First-principles data

Calculations on Ti3TaNb2W3Al3 (space group Cmm2) with rSCAN (remark: doubtful: it includes the strain energy of another functional's geometry) yield a formation energy per atom of -0.25 eV atom⁻¹.

Calculations on AgAuZnGeTe4 (space group I-4) with DFT (LDA) yield a formation energy per atom of -0.11 eV atom⁻¹.

With DFT-PBEsol, we obtain for BiInCsH (space group #156) a formation energy per atom of -0.26 eV atom⁻¹.

With DFT-PBEsol, we obtain for MnSiO3 (space group #148) a formation energy per atom of -2.18 eV atom⁻¹. In the lab, MnSiO3 (pyroxmangite, P-1) shows a formation enthalpy of -1323 kJ/mol (298 K).

With DFT-PBEsol, we obtain for C3Ge2Si (space group Imm2) a formation energy per atom of 0.47 eV atom⁻¹.

Calculations on Mo4W2TaTi (space group #166) with WC (remark: doubtful: it includes the strain energy of another functional's geometry) yield a formation energy per atom of -0.15 eV atom⁻¹.

With DFT-PBEsol, we obtain for BiInRb2Br6 (space group #146) a formation energy per atom of -1.28 eV atom⁻¹.

Calculations on Al2NbTi (space group #225) with optB88-vdW (remark: doubtful: it includes the strain energy of another functional's geometry) yield a formation energy per atom of -0.13 eV atom⁻¹.

Calculations on Sn6As5P (space group #8) with rVV10 yield a formation energy per atom of -0.04 eV atom⁻¹.

Calculations on LaNi4Cu (space group F-43m) with DFT (r2SCAN) yield a formation energy per atom of -0.10 eV atom⁻¹. In the lab, LaNi4Cu (P6/mmm) shows a formation enthalpy of -143.1 kJ/mol (298 K).

Calculations on LuIn2S4 (space group Imma) with DFT-PBEsol yield a formation energy per atom of -1.03 eV atom⁻¹.

Calculations on Zn2MgSr (space group #38) with rev-vdW-DF2 (remark: doubtful: it includes the strain energy of another functional's geometry) yield a formation energy per atom of -0.16 eV atom⁻¹.

With mBEEF, we obtain for KSc2F7 (space group Cmmm) a formation energy per atom of -4.04 eV atom⁻¹.

Calculations on GaHgRbF6 (space group #149) with WC (remark: doubtful: it includes the strain energy of another functional's geometry) yield a formation energy per atom of -2.29 eV atom⁻¹.

With hybrid DFT (HSE06), we obtain for Bi2BeK4 (space group #166) a formation energy per atom of -0.33 eV atom⁻¹.

Calculations on PdSnF6 (space group R-3) with vdW-DF-cx (remark: doubtful: it includes the strain energy of another functional's geometry) yield a formation energy per atom of -1.89 eV atom⁻¹.

Calculations on Mo3HfS7Te (space group P3m1) with HSE06+D3(BJ) yield a formation energy per atom of -1.04 eV atom⁻¹.

With hybrid DFT (HSE06), we obtain for ordered Zr0.75Hf0.25Al2 (space group #156) (remark: doubtful: it includes the strain energy of another functional's geometry) a formation energy per atom of -0.59 eV atom⁻¹.

Calculations on Al4NbLu (space group #216) with MACE-MPA-0 (machine-learned potential) yield a formation energy per atom of -0.40 eV atom⁻¹.

Calculations on MoMgO4 (space group #63) with DFT (r2SCAN) (remark: doubtful: it includes the strain energy of another functional's geometry) yield a formation energy per atom of -2.53 eV atom⁻¹. Experimentally, MoMgO4 (C2/m) has a formation enthalpy of -329.9 kcal/mol (298 K).

With hybrid DFT (HSE06), we obtain for ordered Hf0.5Ti1.5Ga (space group #164) (remark: doubtful: it includes the strain energy of another functional's geometry) a formation energy per atom of -0.41 eV atom⁻¹.

Calculations on Zn4Mg3S7 (space group #160) with DFT-PBEsol yield a formation energy per atom of -1.07 eV atom⁻¹.

With r2SCAN+SOC, we obtain for W3Zn2CdGe6 (space group Fmmm) (remark: doubtful: it includes the strain energy of another functional's geometry) a formation energy per atom of 0.55 eV atom⁻¹.

Calculations on TiNbN2 (space group #26) with r2SCAN+D3(BJ)+SOC yield a formation energy per atom of -1.50 eV atom⁻¹.

With DFT (r2SCAN), we obtain for Au2TaMg (space group #123) a formation energy per atom of -0.27 eV atom⁻¹.

With DFT (LDA), we obtain for MoZn3O6 (space group #148) (remark: doubtful: it includes the strain energy of another functional's geometry) a formation energy per atom of -1.86 eV atom⁻¹.

Calculations on Nb5TaLi2O16 (space group #1) with DFT (r2SCAN) yield a formation energy per atom of -2.89 eV atom⁻¹.

With RPA@r2SCAN, we obtain for InRu2Nb (space group #225) a formation energy per atom of -0.36 eV atom⁻¹.

Calculations on Zn3SnSeTe3 (space group P4/mmm) with SCAN (remark: doubtful: it includes the strain energy of another functional's geometry) yield a formation energy per atom of -0.18 eV atom⁻¹.

With DFT (LDA), we obtain for AlAuNb (space group #194) (remark: doubtful: it includes the strain energy of another functional's geometry) a formation energy per atom of -0.33 eV atom⁻¹.

Calculations on GaPtSc (space group #187) with DFT (r2SCAN) yield a formation energy per atom of -1.07 eV atom⁻¹.

With PET-MAD-S 1.6+D3(BJ) (machine-learned potential), we obtain for Ga2In2S3Se (space group #156) a formation energy per atom of -0.74 eV atom⁻¹.